crystal & symmetry & method & CIELAB lightness L* & a* coordinate in CIELAB color space & CIELAB b* (+ yellow, − blue) & C* (CIELAB color) \\
\hline
Mg2Pd4AuBi & R-3m & r2SCAN meta-GGA & 77 & 3 & 4 & 5 \\
NiSbS & P213 & r2SCAN meta-GGA & 72 & 4 & -6 & 8 \\
HfFe4P12 & Im-3 & r2SCAN meta-GGA & 73 & 1 & -1 & 1 \\
LaYRhGa & Amm2 & r2SCAN meta-GGA & 76 & 2 & 2 & 3 \\
BaLaPt2Zn2 & P-3m1 & r2SCAN meta-GGA & 79 & 2 & 16 & 16 \\
Mg3InGa2 & P4/mmm & r2SCAN meta-GGA & 88 & -1 & -6 & 6 \\
ScNi2Ga2 & I4/mmm & r2SCAN meta-GGA & 74 & 7 & 4 & 8 \\
La2Ir3Al9 & Cmcm & r2SCAN meta-GGA & 77 & -3 & 0.00 & 3 \\